When Ga4SeSTe4 (space group P1) is calculated with r²SCAN+SOC (remark: doubtful: it includes the strain energy of another functional's geometry), the mixing energy relative to Ga<sub>2</sub>SeTe<sub>2</sub> and Ga<sub>2</sub>STe<sub>2</sub> in the Cc structure is 0.591 meV atom⁻¹.